crystal, symmetry, method, remark, enthalpy of mixing ΔH_mix from the R-3c end members LaNiO3 and CeNiO3 [meV atom⁻¹]
Ni2CeLaO6, "R32, No. 155", r2SCAN meta-GGA, doubtful: the cell and its end members may not have kept one structure, 79.22